First-principles data

C_O in the TiN(001)/m-HfO2(010)/TiN(001) stack, d = 2.2 Å from the electrode's outermost plane, interface 1, 3 Hf + 1 Ti coordination, 9.4×10¹³ cm^-2 by LAK (remark: one site in one model; includes another atom's leaving its site; includes a wider rearrangement of the stack; not checked against measurements) => E^f(EF = EF,electrode) with atomic chemical potentials μ from graphite and molecular O2 4.61 eV
substitutional La at the Al site in an amorphous Al2O3 stack between Mo(110) electrodes with 6.2 extra O/nm², 2.4 Å from the electrode's outer plane at interface 1, at a site bonded to 5 O, 8.9×10¹³ per cm² by HSE06 (remark: one site in one model; a hybrid's energy for a metal is a doubtful reference; not checked against measurements) => formation energy at the electrode's Fermi level (against double hcp La and fcc Al) 0.33 eV
interstitial H in a W(110)/m-HfO2(010)/W(110) stack, 3.8 Å into the electrode, measured from interface 1, 9.4×10¹³/cm² by LAK (remark: one site in one model; not checked against measurements) => defect formation energy for electrons exchanged with the electrode Fermi level, with respect to H2 molecules 0.97 eV
an O vacancy in a stack of amorphous SiO2 between Mo(110) electrodes with 1.8 more O per nm², 7.7 Å from the electrode's outer plane at interface 2, in the amorphous SiO2, at a site bonded to 2 Si, 8.9×10¹³ per cm² by r2SCAN (remark: one site in one model; includes a wider rearrangement of the stack; not checked against measurements) => defect formation energy for electrons exchanged with the electrode Fermi level, with respect to O2 molecules 5.35 eV, ΔE(O at this site → O interstitial inside the metal electrode), negative if downhill 4.38 eV
O_i in an Pt(111)/a-SiO2/Pt(111) stack, 3.9 Å into the electrode, measured from interface 1, 9.9×10¹³/cm² by LAK (remark: one site in one model; includes a wider rearrangement of the stack; run without spin; not checked against measurements) => defect formation energy for electrons exchanged with the electrode Fermi level, with respect to O2 molecules 0.54 eV
N vacancy in a TiN(001)-electrode stack of amorphous Al2O3 holding 5.2 more O per nm², 4.3 Å deep in the electrode from interface 1, site with 6 Ti nearest neighbours, areal density 8.6×10¹³ cm⁻² by HSE06 (remark: one site in one model; not checked against measurements) => defect formation energy for electrons exchanged with the electrode Fermi level, with respect to N2 molecules 2.96 eV
O on N's site in a stack of amorphous Ta2O5 between TiN(001) electrodes with 5.2 more O per nm², 4.3 Å deep in the electrode from interface 1, site with 6 Ti nearest neighbours, areal density 8.6×10¹³ cm⁻² by r2SCAN (remark: one site in one model; not checked against measurements) => defect formation energy at the electrode Fermi level, referenced to O2 and N2 molecules -1.60 eV
O vacancy in a TiN(111)/orthorhombic Hf0.5Zr0.5O2/TiN(111) stack with 5.6 extra O atoms per nm², in o-Hf0.5Zr0.5O2, 3.9 Å from the electrode surface plane at interface 1, 2 Hf + 1 Zr site coordination, areal density 6.3×10¹³ cm⁻² by r2SCAN (remark: one site in one model; not checked against measurements) => defect formation energy for electrons exchanged with the electrode Fermi level, with respect to O2 molecules 6.04 eV, ΔE(O at this site → O interstitial inside the metal electrode), negative if downhill 7.17 eV, energy to transfer this site's O onto an already vacant N site of the electrode (negative if energetically favourable) 1.11 eV, energy to move O from this site to the nearer interface (negative if favorable) 1.42 eV
interstitial O in a stack of monoclinic HfO2(010) between Mo(110) electrodes with 5.6 more O per nm², d = 1.5 Å from the electrode's outermost plane, interface 2, 9.4×10¹³ cm^-2 by r2SCAN (remark: one site in one model; not checked against measurements) => defect formation energy for electrons exchanged with the electrode Fermi level, with respect to O2 molecules -3.98 eV
an O vacancy in a stack of amorphous ZrO2 between TiN(001) electrodes with 5.2 more O per nm², 3.9 Å from the electrode's outer plane at interface 2, in the amorphous ZrO2, at a site bonded to 3 Zr, 8.6×10¹³ per cm² by HSE06 (remark: one site in one model; the defect moves or rebonds away from this site; includes another atom's leaving its site; includes a wider rearrangement of the stack; not checked against measurements) => defect formation energy for electrons exchanged with the electrode Fermi level, with respect to O2 molecules 3.23 eV, E(O in the electrode on an inner N site, that N displaced towards or into the interface) − E(O at this site) 3.06 eV, energy to transfer this site's O onto an already vacant N site of the electrode (negative if energetically favourable) -1.11 eV, energy to move O from this site to the nearer interface (negative if favorable) 2.00 eV
C in place of O in a stack of (001) monoclinic HfO2 between (001) TaN electrodes, d = 2.2 Å from the electrode's outermost plane, interface 1, 2 Hf + 1 Ta coordination, 7.5×10¹³ cm^-2 by HSE06 (remark: one site in one model; not checked against measurements) => E^f(EF = EF,electrode) with atomic chemical potentials μ from graphite and molecular O2 4.99 eV
N_i in an Ru(0001)/a-HfO2/Ru(0001) stack, d = 1.0 Å from the electrode's outermost plane, interface 1, 10.5×10¹³ cm^-2 by PBEsol (remark: one site in one model; not checked against measurements) => defect formation energy for electrons exchanged with the electrode Fermi level, with respect to N2 molecules -1.57 eV
an O vacancy in a stack of amorphous Al2O3 between W(110) electrodes with 6.2 more O per nm², 1.3 Å from the electrode's outer plane at interface 1, at a site bonded to 1 Al + 3 W, 8.8×10¹³ per cm² by LAK (remark: one site in one model; includes a wider rearrangement of the stack; not checked against measurements) => defect formation energy for electrons exchanged with the electrode Fermi level, with respect to O2 molecules 4.16 eV, ΔE(O at this site → O interstitial inside the metal electrode), negative if downhill 4.95 eV, energy to move O from this site to the nearer interface (negative if favorable) -0.14 eV
O in place of C in a stack of (001) monoclinic HfO2 between (001) TaC electrodes, d = 1.1 Å from the electrode's outermost plane, interface 1, 1 Hf + 5 Ta coordination, 7.5×10¹³ cm^-2 by PBEsol (remark: one site in one model; the defect moves or rebonds away from this site; includes another atom's leaving its site; includes a wider rearrangement of the stack; not checked against measurements) => formation energy at the electrode's Fermi level (against O2 molecules and graphite) -3.35 eV
O interstitial in a stack of amorphous Al2O3 between two TaN(001) electrodes, d = 1.9 Å from the electrode's outermost plane, interface 1, 8.0×10¹³ cm^-2 by HSE06 (remark: one site in one model; not checked against measurements) => defect formation energy for electrons exchanged with the electrode Fermi level, with respect to O2 molecules -5.05 eV
substitutional Ti at the Si site in an amorphous SiO2 stack between Ru(0001) electrodes with 1.1 extra O/nm², 2.6 Å from the electrode's outer plane at interface 1, at a site bonded to 4 O, 10.5×10¹³ per cm² by r2SCAN (remark: one site in one model; not checked against measurements) => formation energy at the electrode's Fermi level (against hcp Ti and Si) -1.05 eV
C substituting for O in a stack of amorphous HfO2 sandwiched between Ti3AlC(001) electrodes, interface 1, electrode-side interfacial plane, coordination 1 Al + 2 Hf, 7.2×10^13 cm^-2 by r2SCAN (remark: one site in one model; the defect moves or rebonds away from this site; includes a wider rearrangement of the stack; far spins add noise; not checked against measurements) => E^f(EF = EF,electrode) with atomic chemical potentials μ from graphite and molecular O2 4.71 eV
F on O's site in a stack of amorphous SiO2 between TaN(001) electrodes with 4.0 more O per nm², d = 2.5 Å from the electrode's outermost plane, interface 1, 1 Si + 1 Ta coordination, 8.0×10¹³ cm^-2 by LAK (remark: one site in one model; not checked against measurements) => defect formation energy at the electrode Fermi level, referenced to F2 and O2 molecules 0.39 eV
interstitial O in a stack of amorphous SiO2 between TiN(001) electrodes with 1.7 more O per nm², 6.3 Å from the electrode's outer plane at interface 1, in the amorphous SiO2, 8.6×10¹³ per cm² by HSE06 (remark: one site in one model; a lone defect's would differ; only one void was searched; not checked against measurements) => defect formation energy for electrons exchanged with the electrode Fermi level, with respect to O2 molecules 0.66 eV
H_i in an Pt(111)/a-HfO2/Pt(111) stack, 8.9 Å off the electrode's outermost plane at interface 1, located in a-HfO2, 9.9×10¹³ per cm² by r2SCAN (remark: one site in one model; includes a wider rearrangement of the stack; only one void was searched; not checked against measurements) => defect formation energy for electrons exchanged with the electrode Fermi level, with respect to H2 molecules -0.69 eV
C on O's site in a stack of amorphous HfO2 and amorphous SiO2 between TiN(001) electrodes with 1.7 more O per nm², 2.1 Å from the electrode's outermost atomic layer at interface 1 with the amorphous HfO2, bonded to 2 Hf plus 1 Ti, 8.6×10¹³ cm⁻² by PBEsol (remark: one site in one model; includes a wider rearrangement of the stack; not checked against measurements) => E^f(EF = EF,electrode) with atomic chemical potentials μ from graphite and molecular O2 7.22 eV
substitutional Al at the Si site in an amorphous SiO2 stack between W(110) electrodes with 1.8 extra O/nm², in the a-SiO2 dielectric, 3.0 Å from the terminating plane of the electrode at interface 1, first shell of 4 O, density per area 8.8×10¹³ cm⁻² by HSE06 (remark: one site in one model; includes another atom's leaving its site; includes a wider rearrangement of the stack; a hybrid's energy for a metal is a doubtful reference; not checked against measurements) => formation energy at the electrode's Fermi level (against fcc Al and Si) -2.07 eV
N_O in W(001)/o-Hf0.5Zr0.5O2/W(001), d = 1.9 Å from the electrode's outermost plane, interface 1, 2 Hf + 1 W coordination, 7.5×10¹³ cm^-2 by r2SCAN (remark: one site in one model; not checked against measurements) => defect formation energy at the electrode Fermi level, referenced to N2 and O2 molecules 2.76 eV